DFT results

formula & symmetry & case & theory & result \\
\hline
wurtzite ZnO & P63mc & Al(Zn)–Mg(Zn) & PBE0 & pairing energy (isolated defects minus complex) for Al(Zn)^+1 + Mg(Zn)^0 -> (Al(Zn)–Mg(Zn))^+1 0.00 eV \\
baddeleyite (ZrO2) & - & Ga(Zr)–La(Zr) & r2SCAN & pairing energy (isolated defects minus complex) for Ga(Zr)^-1 + La(Zr)^-1 -> (Ga(Zr)–La(Zr))^-2 0.33 eV \\